DFT results

Q: What does r2SCAN give for DyNi₄B in P6/mmm?
A: The high-energy cut-off of the phonon spectrum is 79 meV.